Computed values

C6H8I2N2Ni [P2/c, no. 13] was studied in SOGGA (remark: doubtful), where its ⟨ε_∞⟩ equals 3.619 and its long-wavelength refractive index n_∞ averaged over polarisation directions equals 1.902.

yttrium titanium tantalate (YTiTaO6) [P-31c, no. 163] was studied in DFT-PBEsol, where its ⟨ε_∞⟩ equals 5.127, its long-wavelength refractive index n_∞ averaged over polarisation directions equals 2.264 and its optical anisotropy Δn (n_e − n_o) equals -0.306.

Na2InH5 [P4/mmm, no. 123] was studied in DFT-PBEsol (remark: doubtful), where its ⟨ε_∞⟩ equals 3.889 and its long-wavelength refractive index n_∞ averaged over polarisation directions equals 1.972.

Within DFT-PBEsol, Ca2CdSeO6 [Fm-3m] (remark: doubtful) is found to have a ⟨ε_∞⟩ of 4.633 and a long-wavelength refractive index n_∞ averaged over polarisation directions of 2.152.

Within DFT-PBEsol, silver bismuth telluride (AgBiTe2) [I-42d, no. 122] (remark: doubtful) is found to have a ⟨ε_∞⟩ of 14.60 and a long-wavelength refractive index n_∞ averaged over polarisation directions of 3.821.

Within DFT-PBEsol, RbLiPtF6 [P-31c, no. 163] is found to have a ⟨ε_∞⟩ of 2.207, a long-wavelength refractive index n_∞ averaged over polarisation directions of 1.486 and an optical anisotropy Δn (n_e − n_o) of -0.046.

K2AgAuSe2 [C2/m, no. 12] was studied in EV93, where its ⟨ε_∞⟩ equals 4.493 and its long-wavelength refractive index n_∞ averaged over polarisation directions equals 2.120.

K2SrCdSb2 [P-4m2, no. 115] was studied in AK13, where its ⟨ε_∞⟩ equals 6.310 and its long-wavelength refractive index n_∞ averaged over polarisation directions equals 2.512.